- amorphous In-Ga-Zn oxide (In:Ga:Zn = 2:1:3), O atom (bonded to 2 In, 1 Ga and 1 Zn; 3.06 Å from the defect) at an O vacancy (charge 0; the missing O was bonded to 2 In and 1 Zn; nearest metals In at 2.0 Å, Zn at 2.3 Å, In at 2.6 Å, Zn at 2.6 Å and In at 3.0 Å): LAK on r2SCAN geometries (remark: such values missed their lab check; a learned potential made the glass; it may ionize in a larger cell) nuclear quadrupole coupling constant C_Q of ¹⁷O 2.13 MHz
- a-In–Ga–Zn–O with cation ratio In:Ga:Zn = 1:1:4, O atom (bonded to 1 Ga and 2 Zn; 3.09 Å from the defect) at interstitial H (charge -1; as H on metal; nearest metals Zn at 1.6 Å, Zn at 1.7 Å, Ga at 3.0 Å, Ga at 3.1 Å and Zn at 3.6 Å): r²SCAN (remark: such values missed their lab check; a learned potential made the glass; usually not the lowest form at this charge) nuclear quadrupole coupling constant C_Q of ¹⁷O 4.48 MHz, asymmetry η_Q of the quadrupole coupling tensor 0.20
- amorphous oxide of In and Ga in the atomic ratio 1:5, O atom (bonded to 3 Ga; 2.70 Å from the defect) at an O vacancy with one H 3.2 Å away (charge -1; as H on metal; the missing O was bonded to 3 Ga; the metals nearest to the vacant site are Ga at 1.6 Å, In at 1.8 Å, Ga at 2.1 Å, Ga at 3.1 Å and Ga at 3.4 Å): r²SCAN (remark: such values missed their lab check; a learned potential made the glass; metals trap two of the electrons, and in HSE06 such forms are almost never as stable as charge +1) nuclear quadrupole coupling constant C_Q of ¹⁷O 4.56 MHz, asymmetry η_Q of the quadrupole coupling tensor 0.26
- amorphous oxide of Ga and Zn in the atomic ratio 2:1, O atom (bonded to 2 Ga and 2 Zn at 1.86 to 2.14 Å), defect-free, melt-quenched sample 5: r²SCAN (remark: such values missed their lab check; a learned potential made the glass) nuclear quadrupole coupling constant C_Q of ¹⁷O 1.77 MHz, asymmetry η_Q of the quadrupole coupling tensor 0.51
- amorphous In-Ga-Zn oxide (In:Ga:Zn = 1:1:2), O atom (bonded to 1 In and 2 Ga at 1.87 to 2.11 Å), defect-free, quenched sample 7: r²SCAN (remark: such values missed their lab check; a learned potential made the glass) nuclear quadrupole coupling constant C_Q of ¹⁷O 6.38 MHz, asymmetry η_Q of the quadrupole coupling tensor 0.04
- a-In–Ga–Zn–O with cation ratio In:Ga:Zn = 10:1:1, O atom (bonded to 2 In, 1 Ga and 1 Zn at 1.87 to 2.26 Å), defect-free, melt-quenched sample 7: r²SCAN (remark: such values missed their lab check; a learned potential made the glass) nuclear quadrupole coupling constant C_Q of ¹⁷O -1.18 MHz, asymmetry η_Q of the quadrupole coupling tensor 0.78
- amorphous oxide of In and Ga in the atomic ratio 2:1, O atom (bonded to 2 In and 1 Ga at 1.80 to 2.32 Å), defect-free, melt-quenched sample 3: HSE06 on r2SCAN geometries (remark: such values missed their lab check; a learned potential made the glass) nuclear quadrupole coupling constant C_Q of ¹⁷O 4.78 MHz
- amorphous In-Ga-Zn oxide (In:Ga:Zn = 3:2:1), O atom (bonded to 2 Ga and 1 Zn; 2.81 Å from the defect) at an O vacancy holding one H (charge -1; as H on metal; the missing O was bonded to 2 In, 1 Ga and 1 Zn; nearest metals Ga at 1.9 Å, Zn at 2.1 Å, In at 2.2 Å, In at 2.4 Å and In at 3.6 Å): HSE06 on r2SCAN geometries (remark: such values missed their lab check; a learned potential made the glass; it may ionize in a larger cell; metals trap two of the electrons, and in HSE06 such forms are almost never as stable as charge +1) nuclear quadrupole coupling constant C_Q of ¹⁷O 6.14 MHz
- amorphous In-Ga-Zn oxide (In:Ga:Zn = 2:1:2), O atom (bonded to 2 In and 1 Ga; 3.19 Å from the defect) at an O vacancy holding one H (charge +1; as H on metal; the missing O was bonded to 1 In, 1 Ga and 1 Zn; nearest metals Ga at 1.9 Å, Zn at 2.2 Å, Zn at 2.7 Å, In at 3.0 Å and Ga at 3.7 Å): LAK on r2SCAN geometries (remark: such values missed their lab check; a learned potential made the glass) nuclear quadrupole coupling constant C_Q of ¹⁷O 5.34 MHz
- amorphous In-Ga-Zn oxide (In:Ga:Zn = 1:4:1), O atom (bonded to 1 In and 3 Zn; 3.38 Å from the defect) at interstitial H (charge -1; as a hydroxyl; nearest metals Ga at 2.5 Å, Zn at 2.5 Å, Ga at 2.5 Å, Ga at 2.5 Å and Ga at 2.7 Å): r²SCAN (remark: such values missed their lab check; a learned potential made the glass; metals trap two of the electrons, and in HSE06 such forms are almost never as stable as charge +1; includes a lasting rearrangement of the glass) nuclear quadrupole coupling constant C_Q of ¹⁷O 2.03 MHz, asymmetry η_Q of the quadrupole coupling tensor 0.56
- amorphous In-Ga-Zn oxide (In:Ga:Zn = 2:3:1), O atom (bonded to 1 In, 2 Ga and 1 Zn; 2.39 Å from the defect) at an O vacancy holding one H (charge +1; as H on metal; the missing O was bonded to 1 In and 2 Ga; nearest metals Ga at 1.8 Å, In at 2.2 Å, Ga at 2.5 Å, Ga at 3.4 Å and Ga at 3.8 Å): HSE06 on r2SCAN geometries (remark: such values missed their lab check; a learned potential made the glass) nuclear quadrupole coupling constant C_Q of ¹⁷O -1.87 MHz
- a-In–Ga–Zn–O with cation ratio In:Ga:Zn = 3:1:1, O atom (bonded to 2 In and 1 Ga; 3.43 Å from the defect) at interstitial H (charge +1; as a hydroxyl; nearest metals Zn at 2.4 Å, In at 2.6 Å, In at 2.7 Å, In at 2.8 Å and In at 3.4 Å): HSE06 on r2SCAN geometries (remark: such values missed their lab check; a learned potential made the glass) nuclear quadrupole coupling constant C_Q of ¹⁷O 5.54 MHz
- amorphous oxide of Ga and Zn in the atomic ratio 5:1, O atom (bonded to 3 Ga; 3.14 Å from the defect) at an O vacancy (charge +2; the missing O was bonded to 2 Ga and 1 Zn; nearest metals Ga at 2.1 Å, Ga at 2.5 Å, Zn at 2.6 Å, Ga at 2.9 Å and Ga at 3.3 Å): LAK on r2SCAN geometries (remark: such values missed their lab check; a learned potential made the glass; includes a lasting rearrangement of the glass; the sign means little, as η is near 1) nuclear quadrupole coupling constant C_Q of ¹⁷O -3.98 MHz
- amorphous oxide of In and Ga in the atomic ratio 1:2, O atom (bonded to 3 Ga at 1.84 to 2.01 Å), defect-free, melt-quenched sample 4: HSE06 on r2SCAN geometries (remark: such values missed their lab check; a learned potential made the glass) nuclear quadrupole coupling constant C_Q of ¹⁷O 5.50 MHz
- amorphous In-Ga-Zn oxide (In:Ga:Zn = 1:2:1), O atom (bonded to 2 Ga and 1 Zn; 2.90 Å from the defect) at an O vacancy (charge 0; the missing O was bonded to 1 In, 1 Ga and 1 Zn; nearest metals Ga at 1.6 Å, Zn at 1.8 Å, In at 2.5 Å, Zn at 3.2 Å and Ga at 3.3 Å): HSE06 on r2SCAN geometries (remark: such values missed their lab check; a learned potential made the glass; the sign means little, as η is near 1) nuclear quadrupole coupling constant C_Q of ¹⁷O -4.97 MHz
- amorphous InGaZnO₄ with a low mass density of 4.75 g cm⁻³, O atom (bonded to 3 In and 1 Zn; 3.91 Å from the defect) at an O vacancy (charge +2; the missing O was bonded to 1 In, 1 Ga and 2 Zn; nearest metals Zn at 1.9 Å, Ga at 2.2 Å, In at 2.6 Å, Zn at 2.7 Å and Zn at 3.0 Å): HSE06 on r2SCAN geometries (remark: such values missed their lab check; a learned potential made the glass; includes a lasting rearrangement of the glass) nuclear quadrupole coupling constant C_Q of ¹⁷O 2.93 MHz
- amorphous In₂O₃ (a-In₂O₃), O atom (bonded to 4 In; 3.75 Å from the defect) at interstitial H (charge -1; as H on metal; nearest metals In at 2.1 Å, In at 2.2 Å, In at 2.4 Å, In at 2.5 Å and In at 3.2 Å): LAK on r2SCAN geometries (remark: such values missed their lab check; a learned potential made the glass; usually not the lowest form at this charge; includes a lasting rearrangement of the glass) nuclear quadrupole coupling constant C_Q of ¹⁷O -1.49 MHz
- amorphous In-Ga-Zn oxide (In:Ga:Zn = 1:3:6), O atom (bonded to 2 Ga and 2 Zn; 2.83 Å from the defect) at an O vacancy (charge +2; the missing O was bonded to 1 Ga and 2 Zn; nearest metals Zn at 2.3 Å, Zn at 2.4 Å, Zn at 2.9 Å, Ga at 3.0 Å and Ga at 3.1 Å): HSE06 on r2SCAN geometries (remark: such values missed their lab check; a learned potential made the glass; includes a lasting rearrangement of the glass; the sign means little, as η is near 1) nuclear quadrupole coupling constant C_Q of ¹⁷O 4.59 MHz
- amorphous In-Ga oxide (In:Ga = 3:1), O atom (bonded to 3 In; 2.40 Å from the defect) at interstitial H (charge -1; as a hydroxyl; nearest metals In at 2.5 Å, Ga at 2.7 Å, In at 2.8 Å, In at 2.8 Å and In at 3.1 Å): r²SCAN (remark: such values missed their lab check; a learned potential made the glass; metals trap two of the electrons, and in HSE06 such forms are almost never as stable as charge +1) nuclear quadrupole coupling constant C_Q of ¹⁷O 3.70 MHz, asymmetry η_Q of the quadrupole coupling tensor 0.20
- amorphous oxide of In and Ga in the atomic ratio 1:1, O atom (bonded to 3 In; 3.14 Å from the defect) at an O vacancy (charge +2; the missing O was bonded to 3 In and 1 Ga; nearest metals In at 2.4 Å, In at 2.5 Å, Ga at 2.7 Å, In at 2.7 Å and Ga at 3.2 Å): r²SCAN (remark: such values missed their lab check; a learned potential made the glass; the structure isn't a minimum in HSE06) nuclear quadrupole coupling constant C_Q of ¹⁷O 5.18 MHz, asymmetry η_Q of the quadrupole coupling tensor 0.88
- amorphous oxide of In and Zn in the atomic ratio 1:5, O atom (bonded to 4 Zn; 3.36 Å from the defect) at an O vacancy (charge 0; the missing O was bonded to 4 Zn; nearest metals Zn at 1.7 Å, Zn at 1.8 Å, Zn at 1.9 Å, Zn at 2.1 Å and Zn at 3.2 Å): HSE06 on r2SCAN geometries (remark: such values missed their lab check; a learned potential made the glass; it may ionize in a larger cell) nuclear quadrupole coupling constant C_Q of ¹⁷O 3.06 MHz
- a-In–Ga–Zn–O with cation ratio In:Ga:Zn = 1:3:2, O atom (neighbours Ga at 1.85 Å (which has 4 O), Ga at 1.89 Å (4 O), Ga at 1.98 Å (5 O), In at 2.49 Å (6 O); 2.43 Å from the defect) at an O vacancy (charge +2; the missing O was bonded to 1 In, 2 Ga and 1 Zn; nearest metals In at 2.0 Å, Ga at 2.3 Å, Zn at 2.4 Å, Ga at 2.4 Å and In at 2.7 Å): LAK on r2SCAN geometries (remark: such values missed their lab check; a learned potential made the glass; includes a lasting rearrangement of the glass) nuclear quadrupole coupling constant C_Q of ¹⁷O 3.53 MHz, asymmetry η_Q of the quadrupole coupling tensor 0.32
- amorphous oxide of Ga and Zn in the atomic ratio 1:2, O atom (bonded to 1 Ga and 2 Zn; 3.60 Å from the defect) at interstitial H (charge +1; as a hydroxyl; nearest metals Zn at 2.4 Å, Zn at 2.5 Å, Ga at 2.6 Å, Zn at 2.7 Å and Ga at 3.4 Å): r²SCAN (remark: such values missed their lab check; a learned potential made the glass; includes a lasting rearrangement of the glass) nuclear quadrupole coupling constant C_Q of ¹⁷O 3.87 MHz, asymmetry η_Q of the quadrupole coupling tensor 0.35
- a-In–Ga–Zn–O with cation ratio In:Ga:Zn = 3:1:2, O atom (bonded to 3 In and 1 Ga; 2.73 Å from the defect) at an O vacancy with one H 2.0 Å away (charge -1; as H on metal; the missing O was bonded to 3 In; the metals nearest to the vacant site are In at 1.7 Å, In at 1.7 Å, In at 2.2 Å, Ga at 3.6 Å and Ga at 3.6 Å): LAK on r2SCAN geometries (remark: such values missed their lab check; a learned potential made the glass; metals trap two of the electrons, and in HSE06 such forms are almost never as stable as charge +1) nuclear quadrupole coupling constant C_Q of ¹⁷O -2.78 MHz
- amorphous Ga₂O₃ (a-Ga₂O₃), O atom (bonded to 3 Ga; 2.90 Å from the defect) at interstitial H (charge -1; as H on metal; nearest metals Ga at 1.6 Å, Ga at 1.8 Å, Ga at 2.8 Å, Ga at 2.8 Å and Ga at 3.0 Å): r²SCAN (remark: such values missed their lab check; a learned potential made the glass; usually not the lowest form at this charge; includes a lasting rearrangement of the glass) nuclear quadrupole coupling constant C_Q of ¹⁷O 6.01 MHz, asymmetry η_Q of the quadrupole coupling tensor 0.36
- amorphous In-Ga-Zn oxide (In:Ga:Zn = 5:1:3), O atom (bonded to 2 In and 2 Zn; 2.80 Å from the defect) at an O vacancy (charge 0; the missing O was bonded to 2 In, 1 Ga and 1 Zn; nearest metals In at 1.7 Å, In at 1.9 Å, Zn at 2.6 Å, Ga at 3.2 Å and Ga at 3.3 Å): HSE06 on r2SCAN geometries (remark: such values missed their lab check; a learned potential made the glass) nuclear quadrupole coupling constant C_Q of ¹⁷O 3.04 MHz
- a-In–Ga–Zn–O with cation ratio In:Ga:Zn = 5:1:6, O atom (bonded to 2 In and 1 Ga; 3.31 Å from the defect) at interstitial H (charge +1; as a hydroxyl; nearest metals In at 2.4 Å, Zn at 2.5 Å, In at 2.6 Å, In at 2.7 Å and In at 3.0 Å): LAK on r2SCAN geometries (remark: such values missed their lab check; a learned potential made the glass; the sign means little, as η is near 1) nuclear quadrupole coupling constant C_Q of ¹⁷O 4.94 MHz
- amorphous oxide of Ga and Zn in the atomic ratio 1:1, O atom (bonded to 2 Ga and 1 Zn at 1.81 to 2.03 Å), defect-free, melt-quenched sample 5: r²SCAN (remark: such values missed their lab check; a learned potential made the glass) nuclear quadrupole coupling constant C_Q of ¹⁷O 5.23 MHz, asymmetry η_Q of the quadrupole coupling tensor 0.71
- amorphous oxide of In and Zn in the atomic ratio 5:1, O atom (bonded to 3 In at 2.01 to 2.16 Å), defect-free, melt-quenched sample 5: r²SCAN (remark: such values missed their lab check; a learned potential made the glass) nuclear quadrupole coupling constant C_Q of ¹⁷O -2.98 MHz, asymmetry η_Q of the quadrupole coupling tensor 0.62
- amorphous oxide of In and Zn in the atomic ratio 1:3, O atom (neighbours Zn at 1.90 Å (which has 3 O), Zn at 1.95 Å (4 O), Zn at 2.02 Å (4 O), Zn at 2.16 Å (5 O); 2.62 Å from the defect) at an O vacancy holding one H (charge -1; as H on metal; the missing O was bonded to 2 In and 1 Zn; nearest metals Zn at 1.9 Å, In at 2.1 Å, In at 2.2 Å, Zn at 2.6 Å and Zn at 2.9 Å): LAK on r2SCAN geometries (remark: such values missed their lab check; a learned potential made the glass; it may ionize in a larger cell; metals trap two of the electrons, and in HSE06 such forms are almost never as stable as charge +1) nuclear quadrupole coupling constant C_Q of ¹⁷O 2.48 MHz, asymmetry η_Q of the quadrupole coupling tensor 0.39
- amorphous In-Zn oxide (In:Zn = 2:1), O atom (bonded to 3 In and 1 Zn; 3.17 Å from the defect) at an O vacancy holding one H (charge +1; as H on metal; the missing O was bonded to 3 In; nearest metals In at 2.0 Å, In at 2.3 Å, In at 2.4 Å, In at 3.1 Å and In at 3.2 Å): HSE06 on r2SCAN geometries (remark: such values missed their lab check; a learned potential made the glass; the structure isn't a minimum in HSE06) nuclear quadrupole coupling constant C_Q of ¹⁷O -2.27 MHz
- amorphous oxide of Ga and Zn in the atomic ratio 1:5, O atom (bonded to 1 Ga and 3 Zn; 3.46 Å from the defect) at interstitial H (charge +1; as a hydroxyl; nearest metals Zn at 2.4 Å, Ga at 2.5 Å, Zn at 2.6 Å, Zn at 2.6 Å and Zn at 2.8 Å): LAK on r2SCAN geometries (remark: such values missed their lab check; a learned potential made the glass; includes a lasting rearrangement of the glass) nuclear quadrupole coupling constant C_Q of ¹⁷O 2.64 MHz